compound, system, functional, remark, mean bond length of F bound to 1 cation (at the polarization's negative face) [Å], mean Bader charge of F bound to 1 cation (at the polarization's negative face) [e], ⟨dM–O⟩ for μ_3-O at the negative polar surface [Å], "avg. O Bader charge (bound to 3 cations, negative polar face) [e]", mean bond length ⟨d⟩ between OH and its 1 cation neighbour on the face with negative bound charge [Å], Bader charge averaged over OH species bonded to 1 cation at the surface with negative bound charge [e]
polar o-phase (Pca21) Hf0.5Zr0.5O2 (101) film with 8 layers of metal ions and vacuum on both sides, "c as the polar axis, Hf layers alternating with Zr layers, each surface carrying 1 adsorbed HF per 37 Å²", r2SCAN+rVV10, not checked against measurements; it may have no barrier to the lower form; only metastable, 1.92, -0.71, 2.10, -1.31, 1.93, -0.60